r²SCAN run on ScBiO4 (space group Cmmm) finished: Fröhlich coupling constant α for electrons = 0.942, polaron binding energy for electrons = 66 meV, effective mass of the electron polaron = 0.31 m0, hole Fröhlich coupling constant = 2.39, hole polaron stabilization energy = 170 meV, polaron-renormalised hole mass = 2.8 m0
r²SCAN run on WAlYO6 (space group P-31c), evaluated at temperature T = 300 K finished: 50% quantile of the κ_L-weighted phonon frequency distribution for a 100 nm grain size = 81 cm-1, 90% quantile of the κ_L-weighted phonon frequency distribution for a 100 nm grain size = 224 cm-1
r²SCAN with spin–orbit coupling run on VCuK2Se4 (space group Fddd), holes (remark: The undoped crystal's own electrons and holes change the coefficient by 10 μV/K or more up to 10¹⁸ per cm³ at 900 K, and the second set's often at heavier doping and lower temperature too. Those values hang on the gap, and on giving electrons and holes the same relaxation time. r2SCAN usually makes a gap too narrow. HSE06 gives these bands a gap of 1.89 eV) finished: S (900 K, doping 1e+18 cm⁻³) = 589 μV/K, S (900 K, doping 1e+19 cm⁻³) = 564 μV/K, S (900 K, doping 1e+20 cm⁻³) = 369 μV/K, S (900 K, doping 1e+21 cm⁻³) = 179 μV/K
HSE06 with spin–orbit coupling run on BiLaO4 (space group I4_1/a), holes finished: S (300 K, doping 1e+18 cm⁻³) = 779 μV/K, S (300 K, doping 1e+19 cm⁻³) = 581 μV/K, S (300 K, doping 1e+20 cm⁻³) = 382 μV/K, S (300 K, doping 1e+21 cm⁻³) = 182 μV/K
r²SCAN with spin–orbit coupling run on ZnMgTe2 (space group Cm), holes finished: S (900 K, doping 1e+18 cm⁻³) = 654 μV/K, S (900 K, doping 1e+19 cm⁻³) = 457 μV/K, S (900 K, doping 1e+20 cm⁻³) = 264 μV/K, S (900 K, doping 1e+21 cm⁻³) = 99 μV/K
HSE06 with spin–orbit coupling run on AlZnBS4 (space group I-4), electron carriers finished: peak relaxation-time-normalized power factor at 300 K = 9.3 ×10¹⁰ W/(m K² s), peak relaxation-time-normalized power factor at 600 K = 27 ×10¹⁰ W/(m K² s), peak relaxation-time-normalized power factor at 900 K = 50 ×10¹⁰ W/(m K² s)
r²SCAN run on orthorhombic antimony trioxide (space group Pccn) finished: vibrational Helmholtz free energy at 50 K = 57 meV atom⁻¹, vibrational Helmholtz free energy at 100 K = 53 meV atom⁻¹, vibrational Helmholtz free energy at 200 K = 39 meV atom⁻¹, vibrational Helmholtz free energy at 298 K = 16 meV atom⁻¹, vibrational Helmholtz free energy at 600 K = -90 meV atom⁻¹, vibrational Helmholtz free energy at 1000 K = -288 meV atom⁻¹
r²SCAN run on Bi2Ni2HfMg (space group I-42d) finished: magnesium phonon band centre = 213 cm-1, hafnium phonon band centre = 120 cm-1, nickel phonon band centre = 183 cm-1, bismuth phonon band centre = 104 cm-1
r²SCAN run on Ba10P6O24S (space group P-3) finished: calculated direct band gap = 3.45 eV
r²SCAN run on PdSmKO3 (space group C2/m), evaluated at temperature T = 300 K finished: grain-interior phonon thermal conductivity parallel to a at 100 nm grain size = 3.4 W/mK, lattice contribution to the thermal conductivity along b within one grain of size 100 nm = 3.8 W/mK, lattice thermal conductivity along the c axis within a single 100 nm grain = 1.2 W/mK
r²SCAN run on monoclinic copper niobate (space group P2_1/c), evaluated at temperature T = 600 K finished: median phonon mean free path for heat conduction = 9.5 nm, median phonon group velocity (heat-carrying modes) = 2.7 km/s, median lifetime of heat-carrying phonons = 3.4 ps
r²SCAN run on Ba2BiScO6 (space group Fm-3m) finished: one-dimensional rms displacement of Ba atoms at 298 K = 0.082 angstrom, one-dimensional rms displacement of Bi atoms at 298 K = 0.051 angstrom, one-dimensional rms displacement of Sc atoms at 298 K = 0.062 angstrom, one-dimensional rms displacement of O atoms at 298 K = 0.102 angstrom
r²SCAN with spin–orbit coupling run on C14H6AgN7O3 (space group Cm), holes finished: S (900 K, doping 1e+18 cm⁻³) = 722 μV/K, S (900 K, doping 1e+19 cm⁻³) = 527 μV/K, S (900 K, doping 1e+20 cm⁻³) = 327 μV/K, S (900 K, doping 1e+21 cm⁻³) = 113 μV/K
r²SCAN run on HgMgS2 (space group P-4m2) finished: energy above the hull (EAH) = 37 meV atom⁻¹, cohesive energy = 2.94 eV atom⁻¹, crystal density = 4.95 g/cm³, ΔE_f with SOC = -0.929 eV atom⁻¹
r²SCAN run on PbLi2GeS4 (space group I-42m) finished: formation energy per atom = -0.95 eV atom⁻¹
r²SCAN run on Sr2BiRuO6 (space group P21/c) finished: vibrational Helmholtz free energy at 50 K = 49 meV atom⁻¹, vibrational Helmholtz free energy at 100 K = 46 meV atom⁻¹, vibrational Helmholtz free energy at 200 K = 32 meV atom⁻¹, vibrational Helmholtz free energy at 298 K = 10 meV atom⁻¹, vibrational Helmholtz free energy at 600 K = -100 meV atom⁻¹, vibrational Helmholtz free energy at 1000 K = -302 meV atom⁻¹